At the vdW-DF-cx level, Sr8Pd5Au (No. 82) shows a DOS within ~0.4 eV of EF of 0.436 states/eV per atom.
At the hybrid DFT (HSE06) level, neutral Va_Nb in TiNbCo6 (No. 225) (32-atom host supercell) shows a DOS within ~0.4 eV of EF of 0.274 states/eV per atom, a spin polarization near the Fermi level of -51.54 %, a net spin magnetization integrated over the cell of 24.09 μ_B and a highest spin magnetic moment among all atomic sites of 1.674 μ_B.
According to HSE03, neutral O_i in Mo2Rh5Co (No. 38) (32-atom host supercell) has a DOS within ~0.4 eV of EF of 0.501 states/eV per atom, a spin polarization near the Fermi level of 4.24 %, a net spin magnetization integrated over the cell of 9.792 μ_B and a highest spin magnetic moment among all atomic sites of 2.222 μ_B.
At the hybrid DFT (HSE06) level, neutral Va_Y (18-fold site) in YNi2Al3 (No. 191) (36-atom host supercell) shows a DOS within ~0.4 eV of EF of 0.341 states/eV per atom.
According to DFT (r2SCAN), P_C in Ti4SiC2S (No. 187) (1/8 substitution) has a DOS within ~0.4 eV of EF of 0.394 states/eV per atom.
At the DFT-PBEsol level, neutral Va_Ru in Nb3Ru (No. 223) (32-atom host supercell) shows a DOS within ~0.4 eV of EF of 0.878 states/eV per atom.
At the DFT-PBEsol level, Bi_Si (site 2 of 2) in CaZrIr4Si4 (No. 123) (1/16 substitution) shows a DOS within ~0.4 eV of EF of 0.311 states/eV per atom.
According to DFT-PBEsol, Co_Cu in Cu3AsS4 (No. 215) (1/12 substitution) has a DOS within ~0.4 eV of EF of 0.425 states/eV per atom, a spin polarization near the Fermi level of -4.01 % and a highest spin magnetic moment among all atomic sites of 1.296 μ_B.